Computed values

- Ti$_{13}$Ni$_{2}$(010) surface (No. 2), d$_{slab}$ = 12.8 Å: DFT (LDA) WF 3.34 eV
- RuGa (No. 123), neutral vacancy on the Ru sublattice, -1.5% biaxial strain in the (001) plane, 32-atom supercell: LAK average DOS within approximately ±0.4 eV of the Fermi level 0.697 states/eV per atom
- Zr$_{8}$Si (No. 139): DFT-r2SCAN average DOS within approximately ±0.4 eV of the Fermi level 1.064 states/eV per atom
- H$_{6}$SeSBr$_{2}$ (No. 160): rev-vdW-DF2 (remark: doubtful: it relaxed to a cell whose proportions differ from the given one's by over 8%) C33 13.89 GPa, C44 11.04 GPa, highest Γ-point phonon frequency of the simulation cell 2131 cm⁻¹, H$_{3}$SBr–H$_{3}$SeBr mixing energy (R3m endmembers as reference) 0.951 meV/atom, VRH Poisson's ratio 0.281
- CrGa$_{2}$S$_{4}$ (No. 164), nanosheet, 1 ML: rVV10 WF 3.89 eV
- TiMoCN (No. 143), neutral vacancy on the C sublattice, 36-atom supercell: optPBE-vdW average DOS within approximately ±0.4 eV of the Fermi level 0.414 states/eV per atom
- AuSn4Sb2 (C2/m), (100) surface, 11.9 Å film: vdW-DF WF 3.92 eV
- In7Sn2 (P-31m), Si substituting for Sn, 1 in 6: PET-MAD-S 1.6 (machine-learned potential) (remark: doubtful: it relaxed to a cell whose proportions differ from the given one's by over 8%) energy of substitution 0.92 eV
- RbNaCdO2 (C2/c): DFT-r2SCAN average volume per atom 18.1 Å³/atom
- MgLa$_{2}$MnO$_{6}$(11-20) surface (No. 148), d$_{slab}$ = 11.0 Å: DFT-PBEsol CBM depth below vacuum 4.17 eV
- GaTe (No. 166), nanosheet, N = 2 layers: GAM CBM depth below vacuum 3.78 eV
- MgY$_{3}$Pd$_{2}$CuAl$_{2}$ (No. 38): DFT-PBEsol average volume per atom 19.6 Å³/atom
- Nb$_{4}$NiInC$_{2}$ (No. 187): MACE-MPA-0 (machine-learned potential) C44 48.61 GPa, VRH Poisson's ratio 0.344, polycrystalline P-wave velocity 5.527 km/s, polycrystalline shear wave velocity 2.698 km/s, Debye characteristic temperature from elastic data 366.6 K
- Mg3Ga2Al, (010) film, about 7 Å thick ({001} on the underlying tetragonal axes), with Ag for the outermost Mg: DFT-r2SCAN (remark: doubtful) WF 4.42 eV
- Ba$_{2}$NbN$_{3}$ (No. 15), neutral vacancy on the N sublattice (site 4 of 4), 24-atom supercell: DFT-HSE06 theoretical largest energy gap near the Fermi level 1.240 eV, theoretical E$_{LUMO}$ − E$_{HOMO}$ 0.000 eV
- ZrGeO$_{4}$ (No. 15), Ag atom occupying a Zr lattice site, site fraction 1/4: revM11 (remark: doubtful) theoretical largest energy gap near the Fermi level 5.778 eV
- RhPCl$_{2}$, As atom occupying a P lattice site in a sheet, site fraction 1/9: DFT-HSE06 (remark: doubtful) VBM depth below vacuum 7.74 eV
- RuIr(110) surface (No. 141), d$_{slab}$ = 6.7 Å: MS-PBEl WF 4.38 eV
- CaMgAu$_{2}$(11-20) surface (No. 166), d$_{slab}$ = 7.0 Å: DFT-r2SCAN WF 3.08 eV
- EuPdP (No. 194): DFT-HSE06 average DOS within approximately ±0.2 eV of the Fermi level 0.617 states/eV per atom, near-E$_{F}$ spin polarization 66.64 %, largest atomic spin magnetic moment 6.854 Bohr magnetons
- Rh$_{2}$In$_{2}$Sn, film with its surfaces parallel to the (10-10) planes, roughly 8 angstroms thick, using the ordered phase's crystallographic axes: optB88-vdW WF 4.59 eV
- Ag$_{2}$ZnI$_{4}$ (No. 31), Ga atom occupying a Zn lattice site, site fraction 1/4: DFT (LDA) total spin magnetic moment of the cell 0.965 Bohr magnetons, largest atomic spin magnetic moment 0.307 Bohr magnetons
- Mg3Ir2RhIn3 (P-62m), neutral In-on-Ir antisite, 27-atom cell: TM average DOS within approximately ±0.4 eV of the Fermi level 0.456 states/eV per atom
- MgHfZn$_{2}$(110) surface (No. 225), d$_{slab}$ = 6.9 Å: SOGGA WF 4.44 eV
- ZrPdSn(100) surface (No. 62), d$_{slab}$ = 13.0 Å: DFT-HSE06 WF 4.33 eV
- Y3Mn3S8 (R-3m), neutral Y vacancy, 28-atom cell: PBEsol+DMFT (remark: not the ground state) largest paramagnetic-state d-shell local moment at long times 4.392 Bohr magnetons, largest instantaneous d-shell magnetic moment 4.456 Bohr magnetons
- CaZn$_{2}$Al$_{2}$ (No. 129): DFT-PBEsol (remark: doubtful) average DOS within approximately ±0.2 eV of the Fermi level 0.333 states/eV per atom
- HfSbSe$_{4}$ (No. 12): HSE06+D3(BJ) average DOS within approximately ±0.4 eV of the Fermi level 0.240 states/eV per atom
- ZnGa$_{2}$GeO$_{6}$ (No. 164): DFT-r2SCAN length of lattice vector a 3.017 Å, lattice parameter c 14.24 Å
- PtSbSe(100) surface (No. 31), d$_{slab}$ = 10.2 Å: DFT-r2SCAN WF 4.81 eV
- TiGeO$_{4}$ (No. 47), N atom occupying an O lattice site (next to 3 Ge), 3.12% N doping: DFT-HSE06 theoretical largest energy gap near the Fermi level 3.138 eV, theoretical E$_{LUMO}$ − E$_{HOMO}$ 3.138 eV, total spin magnetic moment of the cell 1 Bohr magnetons, largest atomic spin magnetic moment 0.751 Bohr magnetons
- FePd$_{2}$Cu (No. 139): PBEsol+SOC theoretical band-gap energy 0.00 eV